Simulation summary

According to HSE06, KCu2P2S6 in C2/m has a largest magnitude of the magnetisation integrated over one Cu-centred atomic sphere of 0.22 Bohr magnetons.
According to HSE06, Li6CuF12 in R-3 has a largest magnitude of the magnetisation integrated over one F-centred atomic sphere of 0.17 Bohr magnetons.
According to HSE06, YCrO4 in P21/c has a largest magnitude of the magnetisation integrated over one Cr-centred atomic sphere of 0.78 Bohr magnetons.
At the HSE06 level, C14H26CuO20S2 in P-1 shows a largest magnitude of the magnetisation integrated over one Cu-centred atomic sphere of 0.81 Bohr magnetons.